Calculated properties

* monoclinic InAlS3 [C2/m]: HSE06+D3 theoretical smallest direct gap 2.727 eV
* triclinic Pd6Bi5AsSb2 [P1], close pair: MS-B86bl density of states within about 0.4 eV of the Fermi level 0.432 states/eV per atom